| Compound | Symmetry | System | Method | Remark | Result |
|---|---|---|---|---|---|
| Pb2SnS2Se | I4mm | +1.5% uniaxial strain along [100], other dimensions held | DFT (PBEsol) | - | average nearest-neighbour interatomic distance 2.889 Å; smallest first-neighbour distance of selenium 2.986 Å; longest Se–X distance (X = first-shell neighbor) 3.038 Å |
| CsCl-type CsAu | Pm-3m | -2.4% uniaxial strain along [001] | DFT (PBE) | - | average electron effective mass 0.27 m0 |
| GdScAlN3 | Imm2 | - | DFT-LDA | - | net magnetization 1.2 μB/atom |
| ScPdSn | F-43m | on the lattice of ThPdSn | r2SCAN meta-GGA | - | lowest ω_opt(Γ) (< 0 if imaginary) 88.51 cm^-1 |
| InGa3Se3S | P3m1 | at 3 GPa | rev-vdW-DF2 | - | computed E_gap 0.5 eV |
| AuCuSi4Sn4 | C2 | - | DFT (PBE) | - | D(E) averaged from about 0.2 eV below to about 0.2 eV above E_F 0.315 states/eV per atom |
| WCrB8 | C2/m | +1.2% biaxial strain in the (001) plane | MACE-MPA-0 (machine-learned potential) | - | cell volume per atom 8 Å³/atom |
| NiPt | Pm-3m | at 1.5 GPa | optB88-vdW | - | D(E) averaged from about 0.2 eV below to about 0.2 eV above E_F 1.690 states/eV per atom; mean carrier speed at the Fermi energy 3.206 10⁵ m/s; enthalpy relative to the CuPt-type phase 21.43 meV/atom |
| Fe2PtNi | P2/m | +3% uniaxial strain along [010] | DFT (PBEsol) | - | net magnetization 1.6 μB/atom |
| HfZr3Au6In6 | I-42m | -2.4% biaxial strain in the (001) plane | DFT (PBE) | - | cell length a 5.946 Å; cell parameter along the c axis 18.18 Å; density ρ 12.00 g cm⁻³; average nearest-neighbour interatomic distance 2.968 Å; smallest first-neighbour distance of indium 2.962 Å; longest In–X distance (X = first-shell neighbor) 3.134 Å |
| V3PdCd8 | P4/mmm | - | optB86b-vdW | not the ground state | D(E) averaged from about 0.4 eV below to about 0.4 eV above E_F 0.847 states/eV per atom; degree of spin polarisation around E_F 25.64 %; maximum site-projected spin moment 2.450 μ_B |
| LuSe | F-43m | - | BLYP | doubtful: it includes the strain energy of another functional's geometry | E − E_rocksalt 199.6 meV/atom |
| InVSe4 | P21/c | no spin | DFT-LDA | doubtful: it includes the strain energy of another functional's geometry | energy relative to the ferromagnetically initialized configuration -6.43 meV per V atom |
| W3MoS7Se | P3m1 | -1% biaxial strain in the (0001) plane | PBE+D3(BJ) | - | lowest ω_opt(Γ) (< 0 if imaginary) 20.19 cm^-1 |
| 6H-perovskite LiBa3Ru2O9 | - | - | DFT (PBE) | not the ground state | formation enthalpy -1.9 eV atom⁻¹ |
| Rb4HCl3 | P4/mmm | -1% biaxial strain in the (100) plane | PBEsol+D3 | - | cell volume per atom 33 Å³/atom |
| MgZn2O3 | P3m1 | on the lattice of CdZn2O3 | optB86b-vdW | - | average electron effective mass 0.20 m0 |
| AgAu2Sn | F-43m | - | DFT (PBE) | - | density ρ 13.00 g cm⁻³; average nearest-neighbour interatomic distance 2.953 Å; cell length a 6.819 Å; average nearest-neighbor distance at the 8-coordinate Au site 2.953 Å |
| Ta2Nb2CN3 | I4/mmm | - | DFT-LDA | - | D(E) averaged from about 0.2 eV below to about 0.2 eV above E_F 0.471 states/eV per atom |
| AlBN2 | P-6m2 | - | GW (G0W0 from PBEsol) | - | computed E_gap 4.0 eV |
| CoAg2Al5 | P-3m1 | +1.6% uniaxial strain along [0001], other dimensions held | DFT (PBE) | - | D(E) averaged from about 0.2 eV below to about 0.2 eV above E_F 0.438 states/eV per atom; degree of spin polarisation around E_F -3.62 %; maximum site-projected spin moment 0.678 μ_B; strain energy per atom 1.969 meV/atom; uniaxial stress (tension positive) 2.437 GPa |
| ordered MoS1.5Se0.5 | P3m1 | +2.4% uniaxial strain along [11-20] | GFN1-xTB (tight binding) | doubtful: it relaxed to a cell whose proportions differ from the given one's by over 8% | strain energy per atom 4.124 meV/atom; uniaxial stress (tension positive) 2.904 GPa |
| BaInAs | P3m1 | - | HSE06@PBE | - | computed minimum direct energy gap 1.231 eV |
| Si2GeO6 | C222 | - | PBEsol+D3(BJ) | - | cell volume per atom 14 Å³/atom |